We ran DFT-r2SCAN on an O atom (bonded to 1 In, 1 Ga and 1 Zn; 2.96 Å from the defect) at an O vacancy holding two H (charge +2; as one H on metal and a hydroxyl; the missing O was bonded to 1 In, 1 Ga and 1 Zn; nearest metals In at 2.0 Å, Ga at 2.0 Å, Zn at 2.5 Å, Zn at 2.9 Å and Ga at 2.9 Å) in melt-quenched amorphous InGaZnO4 (quench rate 3 K/ps) (remark: such values missed their lab check; a learned potential made the glass) and found that its NQCC C_Q for ¹⁷O is 5.54 MHz and its electric field gradient asymmetry parameter is 0.51.
We ran CCSD(T)//PBE0-D3(BJ) on the gas-phase reaction Al(CH3CH(CH3)O)I2 → AlHI2 + CH3C(CH3)O (remark: not checked against measurements) and found that its enthalpy of reaction at 298 K is 186.1 kJ/mol.
We ran DFT-PBEsol on wurtzite GaN with Mg on 12.5% of the cation sites and compensating vacancies on 4.17% of the N sites (stress-free, one quasi-random Ga42Mg6N46 cell, single domain) (remark: the same calculation in r2SCAN+rVV10 missed its lab check; the gap is narrow, which makes responses unsure) and found that its piezoelectric coefficient d33 is 4.6 pm/V, its piezoelectric coefficient d31 is -2.2 pm/V, its piezoelectric coefficient d15 is -4.5 pm/V and its thin-film piezoelectric coefficient d33,f along c, substrate-clamped is 3.29 pm/V.
We ran rev-vdW-DF2 on breakdown of Al(CH3)3F already adsorbed on Al/Ir-terminated IrAl(110) into Al(CH3)2F* and CH3* (remark: this method puts whole depositions too far uphill) and found that its ΔE of reaction with adsorbates at infinite separation is -0.51 eV.
When interstitial oxygen at the coincidence interface joining Si-terminated NiSi2(111) and Ta-terminated WC-type TaN(0001) (solute coverage 1 atom per 0.88 nm², 7:12 coincidence cell, 10.9° rotation, TaN strained -1% and -1%) is calculated with RPBE (remark: the same calculation in r2SCAN missed its lab check; an idealized interface, with no sites tried inside the TaN; the conductor would break within itself first), the change in Griffith work of interfacial separation per solute atom (Rice-Wang, negative if embrittling), solute on the TaN fracture surface is -2.51 eV.
When wurtzite AlN alloyed with Sc at 27.1% of the cation sites (fully relaxed Al35Sc13N48 supercell, one special quasi-random structure) is calculated with DFT-HSE06 (remark: this method missed its lab check), the theoretical energy band gap (counting any defect levels) is 4.81 eV.
We ran rev-vdW-DF2 on AlBr2I adsorbed on the Al-terminated Al3Ta(110) surface (remark: this method missed its lab check on binding energies) and found that its harmonic Gibbs free energy of adsorption at 10 Pa and 200 °C is -1.16 eV, its harmonic Gibbs free energy of adsorption at 10 Pa and 300 °C is -0.89 eV and its harmonic Gibbs free energy of adsorption at 10 Pa and 400 °C is -0.62 eV.
When L12 Mg3In (relaxed using the r2SCAN functional) is calculated with HSE06 + Boltzmann transport with a constant relaxation time (remark: the same calculation in r2SCAN missed its lab check on Hall coefficients for a constant mean free path; the mean Hall coefficient's sign depends on the scattering that is assumed), the ordinary R_H at 295 K (low-field limit, negative if electron-like) is 0.185 ×10⁻¹⁰ m³/C.
We ran RPBE ΔSCF on r2SCAN+rVV10 geometries on a C atom (bonded to 3 H and C; one of 3 alike) of intact adsorbed tBuNH2 on RuAl(110) (clean surface) (adsorbed at a surface density of 1.00 × 10¹⁴ per cm²) (remark: not checked against measurements) and found that its core-level C 1s binding-energy shift (relative to C bonded to 3 H and C in gaseous tBuNH2, after adding the adsorbate-free surface's work function) is -1.04 eV.
We ran optB88-vdW//rev-vdW-DF2 on the reaction Al(CH3CH(CH2)CH3)I2* → AlI2* + CH3CH(CH2)CH3* on Al-terminated θ-CuAl2(001) (remark: the same calculation in rev-vdW-DF2 missed its lab check) and found that its activation energy from the adsorbed reactant is 0.96 eV and its E_TS relative to the gas-phase reactant is -1.28 eV.
We ran HSE06 on r2SCAN+rVV10 geometries on a substrate-free Hf0.5Zr0.5O2 film with a thickness of 6 cation layers, cut parallel to the (010) plane of the polar Pca21 crystal (bare slab strained biaxially to -1.5%, with c as the polar axis and Hf planes alternating with Zr planes) (remark: not checked against measurements; the k-mesh can miss a band edge) and found that its energy from the valence band maximum to the vacuum level (average of both surfaces) is 8.11 eV, its mean electron affinity of the two faces is 2.73 eV and its theoretical energy band gap (counting any surface states) is 5.38 eV.
When AlEt3 adsorbed on bare α-Al2O3(0001) (coverage 0.73 per nm², reacted: split into AlC2H5 (on O) and 2 × C2H5 (on Al), 2 Al-C bonds opened) is calculated with r2SCAN+rVV10 (remark: not checked against measurements; counts from the monomer, though the vapour can be largely dimers; other products may be lower), the reactive adsorption energy from the gas (negative if exothermic) is -4.64 eV.